Computed values

Crystal	Symmetry	System	Method	Remark	Result
InAl7N8	Cm, no. 8	vanadium at the In position, ordered alloy, μ(V) = -2.51 eV, μ(In) = 0 eV, with μ = 0 for each pure element	r²SCAN with HSE06 band edges	not checked against measurements	defect formation energy of the +2 charge state for E_F at the valence band edge -3.54 eV; defect formation energy of the +1 charge state for E_F at the valence band edge -1.80 eV; defect formation energy of the 0 charge state for E_F at the valence band edge 0.80 eV; defect formation energy of the -1 charge state for E_F at the valence band edge 5.60 eV; defect formation enthalpy with the Fermi energy at midgap 0.47 eV
Mg3CdTe4	P-43m, no. 215	W at the Mg position, ordered alloy, under the most favorable growth conditions for the defect, Δμ_W = 0 eV and Δμ_Mg = -1.89 eV relative to the elemental phases	r²SCAN+rVV10 with HSE06 band edges	not checked against measurements	defect formation energy of the +2 charge state for E_F at the valence band edge 1.19 eV; defect formation energy of the +1 charge state for E_F at the valence band edge 2.25 eV; defect formation energy of the 0 charge state for E_F at the valence band edge 4.37 eV; defect formation energy of the -1 charge state for E_F at the valence band edge 6.43 eV; defect formation enthalpy with the Fermi energy at midgap 3.63 eV
InAl3As4	P-43m, no. 215	Pd at the Al position, ordered alloy, under the most favorable growth conditions for the defect, Δμ_Pd = -0.75 eV and Δμ_Al = -1.11 eV relative to the elemental phases	r²SCAN with HSE06 band edges	not checked against measurements	defect formation energy of the +2 charge state for E_F at the valence band edge 1.70 eV; defect formation energy of the +1 charge state for E_F at the valence band edge 1.65 eV; defect formation energy of the 0 charge state for E_F at the valence band edge 2.17 eV; defect formation energy of the -1 charge state for E_F at the valence band edge 3.09 eV; defect formation energy of the -2 charge state for E_F at the valence band edge 4.69 eV; defect formation energy of the -3 charge state for E_F at the valence band edge 6.87 eV
rhombohedral LiNbO3	R3c, no. 161	Pd at the Nb position, atoms exchanged with reservoirs of the pure elements	HSE06	a hybrid suits this metal reservoir poorly; not checked against measurements	defect formation energy of the -3 charge state for E_F at the valence band edge 18.42 eV; defect formation energy of the -4 charge state for E_F at the valence band edge 22.94 eV
anatase TiO2	-	Ni at the Ti position, best-case growth conditions for incorporation, μ_Ni = -1.38 eV and μ_Ti = -7.8 eV with the elemental standard states as zero	r²SCAN with HSE06 band edges	not checked against measurements	defect formation energy of the +4 charge state for E_F at the valence band edge -0.37 eV
Al4Sb3As	P-43m	interstitial Na, an ordered alloy, in the growth that favours it most, with chemical potentials relative to the elements of -0.67 eV for Na	r²SCAN+rVV10 with HSE06 band edges	a lower state may be missing; not checked against measurements	defect formation energy of the +1 charge state for E_F at the valence band edge -0.18 eV; defect formation enthalpy with the Fermi energy at midgap 0.53 eV
GaAl3P4	P-43m, no. 215	Cr interstitial defect, ordered phase of the alloy, optimal growth conditions for incorporation, Cr chemical potential -0.19 eV relative to its elemental reference	r²SCAN with HSE06 band edges	a lower state may be missing; the defect may not keep this charge in a larger cell; an unsure finite-size correction; not checked against measurements	defect formation energy of the +3 charge state for E_F at the valence band edge 0.56 eV
HfZrO4	P-1, no. 2	Ga at the Hf position, atomically ordered alloy, each species in equilibrium with its pure elemental phase	HSE06	a hybrid suits this metal reservoir poorly; not checked against measurements	defect formation energy of the +1 charge state for E_F at the valence band edge 6.87 eV
rhombohedral Bi2Se3	-	K interstitial defect, optimal growth conditions for doping, K at -2.29 eV on a chemical-potential scale where the pure element is 0	r²SCAN+rVV10 with HSE06 band edges + a hydrogenic model with r²SCAN's band mass	a lower state may be missing; not converged with the cell's size; not checked against measurements	defect formation energy of the 0 charge state for E_F at the valence band edge 1.48 eV
Zn2SnO4	P4_122, no. 91	Pd at the Sn position, best-case growth conditions for incorporation, μ_Pd = -0.08 eV and μ_Sn = -3.41 eV with the elemental standard states as zero	r²SCAN with HSE06 band edges	the defect may not keep this charge in a larger cell; not checked against measurements	defect formation energy of the -2 charge state for E_F at the valence band edge 7.39 eV
rhombohedral Bi2Te3	R-3m, no. 166	Ca at the Bi position, best-case growth conditions for incorporation, μ_Ca = -3.83 eV and μ_Bi = -0.67 eV with the elemental standard states as zero	r²SCAN+rVV10 with HSE06 band edges	not checked against measurements	defect formation energy of the +1 charge state for E_F at the valence band edge 1.55 eV; defect formation energy of the -1 charge state for E_F at the valence band edge 0.76 eV; defect formation enthalpy with the Fermi energy at midgap 0.34 eV
zinc-blende ZnS	F-43m	interstitial As, in the growth that favours it most, with chemical potentials relative to the elements of 0 eV for As	r²SCAN with HSE06 band edges	a lower state may be missing; not checked against measurements	defect formation energy of the +2 charge state for E_F at the valence band edge 1.96 eV; defect formation energy of the +1 charge state for E_F at the valence band edge 2.62 eV; defect formation energy of the -1 charge state for E_F at the valence band edge 6.46 eV; defect formation energy of the -2 charge state for E_F at the valence band edge 10.45 eV